Calculated properties

reaction Mo(N(CH3)2)4* → Mo(CH3NCH2)(N(CH3)2)3* + H* on Mo(110) precovered with 4.6 NH per nm², 1.75 nm² of surface per periodic cell by optB88-vdW//rev-vdW-DF2 (remark: the same calculation in rev-vdW-DF2 missed its lab check on clean surfaces' barriers) → forward barrier E_a,fwd, referenced to the adsorbed reactant 0.43 eV, saddle-point energy with respect to the gaseous reactant -2.50 eV, transition-state energy relative to that on the clean surface, both referenced to the gas phase 1.02 eV
reaction Ru(C6H6)(chd)* → Ru(cyclo[CCHCHCHCHCH])(chd)* + H* on Ru(0001) precovered with 10.1 H per nm², 1.59 nm² cell, chd: 1,3-cyclohexadiene by optB88-vdW//rev-vdW-DF2 (remark: the same calculation in rev-vdW-DF2 missed its lab check on clean surfaces' barriers; the search may have missed a lower arrangement of the layer) → forward barrier E_a,fwd, referenced to the adsorbed reactant 0.70 eV, transition-state energy relative to that on the clean surface, both referenced to the gas phase 0.32 eV
the reaction chain-C6* → 2 CCC* on Rh(111), chain-C6: a chain of bare carbon atoms by r2SCAN+rVV10//rev-vdW-DF2 (remark: the same calculation in rev-vdW-DF2 missed its lab check; the surface itself rearranges; the slab's lower magnetic state isn't used) → forward barrier E_a,fwd, referenced to the adsorbed reactant 1.65 eV
elementary step HCN* + * → CH* + N* on Co(0001) by RPBE//rev-vdW-DF2 → forward barrier E_a,fwd, referenced to the adsorbed reactant 1.31 eV, saddle-point energy with respect to the gaseous reactant 0.30 eV
the reaction Ta((CH3)3CN)(NH3)* → Ta((CH3)3CN)* + NH3* on N-terminated ε-TaN(10-11) by RPBE//rev-vdW-DF2 (remark: the barrier may be too low, as DFT didn't follow the whole path) → forward barrier E_a,fwd, referenced to the adsorbed reactant 0.45 eV
NH3* dissociation into NH2* + H* on the Ir(111) surface at an acac coverage of 1.9 nm⁻², 1.61 nm² cell, acac: acetylacetonate by RPBE//rev-vdW-DF2 → forward barrier E_a,fwd, referenced to the adsorbed reactant 1.35 eV, transition-state energy relative to the separately adsorbed products 0.95 eV
reaction Sc(N(CH3)2)* → Sc(CH3NCH2)* + H* on Al/Sc-terminated Al3Sc(111) by optB88-vdW//rev-vdW-DF2 (remark: the same calculation in rev-vdW-DF2 missed its lab check) → forward barrier E_a,fwd, referenced to the adsorbed reactant 0.91 eV
reaction Ni(tmeda)Cl* → NiCl* + tmeda* on Ni/Si-terminated NiSi(111), tmeda: tetramethylethylenediamine by rev-vdW-DF2 (remark: this method missed its lab check) → forward barrier E_a,fwd, referenced to the adsorbed reactant 0.51 eV
the reaction MoH2* → MoH* + H* on Si-terminated tetragonal MoSi2(112) by RPBE//rev-vdW-DF2 (remark: the barrier may be too low, as DFT didn't follow the whole path) → forward barrier E_a,fwd, referenced to the adsorbed reactant 0.65 eV
CHCHCHCHCHC(ads) → CHCHCH(ads) + CHCHC(ads) on mixed-terminated (N/Ti) TiN(100) by optB88-vdW//rev-vdW-DF2 (remark: the same calculation in rev-vdW-DF2 missed its lab check; the saddle has no imaginary mode on a rigid slab) → forward barrier E_a,fwd, referenced to the adsorbed reactant 1.88 eV